Pd$_{2}$Co$_{3}$In$_{3}$ (No. 189)
functional: optPBE-vdW
remark: doubtful: it includes the strain energy of another functional's geometry
ΔE$_{f}$: 0.07 eV atom⁻¹

MnCu$_{4}$S$_{5}$ (No. 82)
functional: BEEF-vdW
ΔE$_{f}$: -0.36 eV atom⁻¹